Simulation summary

| Formula | Symmetry | System | Functional | Result |
|---|---|---|---|---|
| zinc-blende indium(III) phosphide | - | B$_{In}$–H$_{i}$ complex, charge +1, C3v symmetry, local vibrational mode: the highest of 10, mainly a stretch of P-H | DFT (r2SCAN) | share of the mode's kinetic energy (on the defect's H) 0.97; share of the mode's kinetic energy (on a P 1.42 Å from the defect's H) 0.03; angle of the motion from a ⟨111⟩ direction (for the defect's H) 0 degrees |
| alpha-quartz germanium oxide | - | Al$_{Ge}$–P$_{Ge}$ complex, charge 0, C1 symmetry, local vibrational mode: the highest of 12, mainly a stretch of O-P | DFT (r2SCAN) | share of the mode's kinetic energy (on an O 1.50 Å from the defect's P) 0.60; share of the mode's kinetic energy (on the defect's P) 0.35; angle of the motion from the c axis (for the defect's P) 67 degrees |
| zinc-blende aluminium arsenide | F$\bar{4}$3m | Be$_{Al}$–H$_{i}$ complex, charge 0, C3v symmetry, local vibrational mode: the 5th highest of 5, in a phonon gap | DFT (r2SCAN) | share of the mode's kinetic energy (on the defect's Be) 0.77; share of the mode's kinetic energy (on an As 1.52 Å from the defect's H) 0.03; share of the mode's kinetic energy (on a nearby Al) 0.03; angle of the motion from a ⟨111⟩ direction (for the defect's Be) 0 degrees |
| ferroelectric orthorhombic hafnium dioxide | - | Mg$_{Hf}$–H$_{i}$ complex, charge -1, C1 symmetry, local vibrational mode: the 2nd highest of 2, a bend or wag of H across its bond to O | DFT (r2SCAN) | share of the mode's kinetic energy (on the defect's H) 0.92; share of the mode's kinetic energy (on a nearby Mg) 0.02 |